B3LYP predicts that WPtO4 (space group Cmmm) has a net magnetic moment of 0.00 μB/atom.
r²SCAN predicts that TcAu2Tl5 (space group I4/mcm) has a density of 13.03 g/cm³, an energy above competing phases of 317 meV/atom, a cohesive energy of 2.67 eV/atom and a states at Fermi level of 0.39 per eV per atom.
r²SCAN predicts that WIn2N4 (space group Pnma) has a net magnetic moment of 0.00 μB/atom.
derived from the RPA on the spins' coupling (on r2SCAN+U's orbitals) gives Mn2NdLaAs2Te2 (space group P21/m) a lead of the best antiparallel order over parallel spins by the RPA of 266 meV per magnetic atom.
the RPA on formation and cohesion (on r2SCAN's orbitals) predicts that antimony(III) phosphate (SbPO4) (space group P4/nmm) has a formation energy by the RPA of -1.86 eV per atom and a cohesive energy by the RPA of 4.51 eV per atom.
HSE predicts that V2Mg5Cu2O12 (space group C2/m) has a formation energy of -2.19 eV/atom.
r²SCAN predicts that PdB3 (space group P-3m1) has a density of 6.48 g/cm³, an energy above competing phases of 90 meV/atom, a cohesive energy of 5.68 eV/atom and a states at Fermi level of 0.09 per eV per atom.
r²SCAN gives Mn8Ti2ZrHf (space group P3m1) a density of 7.29 g/cm³, an energy above competing phases of 3 meV/atom, a cohesive energy of 4.09 eV/atom and a states at Fermi level of 0.54 per eV per atom.